compound; space group; case; method; remark; highest Γ-point phonon frequency [cm⁻¹]
Cr3N; P6322; under biaxial strain of -4.5% in the (0001) plane; r2SCAN meta-GGA; without LO-TO splitting; 759